Simulation summary

One He atom in Ta2O5 glass (bottleneck geometry for a single cell: centre to nearest atom of the empty glass 1.84 Å, ring composition 5 Ta and 5 O, shortest guest–glass separation He···O 2.37 Å) was studied in r2SCAN+rVV10 (remark: a learned potential made the glass), where its site-to-site jump distance across the barrier equals 5.4 Å, its largest net atomic displacement in the glass network on barrier crossing equals 0.1 Å, its E_TS − E(shallower site) for that single hop at coarser settings equals 0.26 eV and its single-hop migration barrier from the deeper site (coarser settings) equals 0.33 eV.